crystal, case, method, remark, "binding-energy shift ΔEb of the C 1s photoemission peak, taking C attached to both O and N in gas-phase HNCO as zero [eV]"
α-cristobalite SiO2(101) with 4.9 single silanols per nm², "C atom (in CHNO; bonded to O and N, and to O of the surface) of reacted HNCO (turned into CH2NO2 (with OH from the slab, on Si)), coverage 0.61 per nm²", PBEsol ΔSCF on r2SCAN+rVV10 geometries, not checked against measurements; other products may be lower, -0.35